Simulation summary

When AuInSb$_2$ [R3m, rhombohedral] is calculated with PET-OMat-S (machine-learned potential), the lowest optical phonon at the zone centre (negative if imaginary) is 26.79 cm⁻¹.
We ran rev-vdW-DF2 on Hf3ZrSe8 [P-1] (remark: doubtful: it includes the strain energy of another functional's geometry) and found that its energy of formation is -1.35 eV per atom.